Calculated properties

## SrTiO₃-based perovskite alloy with 6 Ca on the Sr sublattice and 6 Zr on the Ti sublattice per 8 formula units, single SQS, relaxed to zero stress
HSE06 on r2SCAN+rVV10 geometries results
remark: not checked against measurements; the perovskite cell's tilts and polarity may come from its cation order
ΔE vs. 0.25 SrTiO₃ (perovskite) + 0.75 CaZrO₃ (perovskite): 99.9 meV per formula unit